rev-vdW-DF2 gives a neutral Ta vacancy in TaNbN2 [P-6m2] (36-atom cell, from the pure elements) (remark: doubtful: it includes the strain energy of another functional's geometry) a formation energy of 3.6 eV. PET-OMat-S (machine-learned potential) gives a neutral vacancy on the N sublattice (V_N) (site 5 of 7) in TiZrHf5N7 [Cm] (42-atom host supercell, chemical potentials taken from the elemental phases) a formation energy of 3.4 eV. PBE gives Sn4Pt [Ccce] a density of states within about 0.2 eV of the Fermi level of 0.314 states/eV per atom. PBE+D3(BJ) predicts that a two-dimensional (2D) nanosheet of ZrHf2Se6 [C2/m] (2-layer slab) has a theoretical smallest direct gap of 0.457 eV. rev-vdW-DF2 predicts that In substituting for Sn (site 2 of 2) in Ag5CuSn2 [Pm] (1 in 8) has a density of states within about 0.4 eV of the Fermi level of 0.258 states/eV per atom. HSE06 gives a neutral vacancy on the Hf sublattice (V_Hf) (site 1 of 3) in ordered Hf0.75Zr0.25O2 [P1] (24 atoms/cell) a theoretical widest gap near the Fermi level of 2.935 eV, a theoretical gap between filled and empty levels of 0.400 eV, a net spin moment of the cell of 4 μB and a largest spin moment on one atom of 0.773 μB. PBEsol+U predicts that a (010) film of Cd2SnO4 (about 10 Å thick, with Ge for the outermost Cd) has an electron affinity of 4.5 eV. LDA+SOC predicts that P substituting for Se in PtSeTe [P3m1] (11.1% P) has a density of states within about 0.4 eV of the Fermi level of 0.319 states/eV per atom.